Within TASK, V_O + F near the GeO2/Ge(001) interface (0.4 angstroms inside the GeO2 (amorphous) from interface 1) (remark: one site in one model; a metastable level in HSE06; the same calculation in HSE06 missed its lab check) is found to have a (+1/0) charge transition level above the Ge VBM of 0.66 eV and a (0/-1) charge transition level above the Ge VBM of 0.44 eV.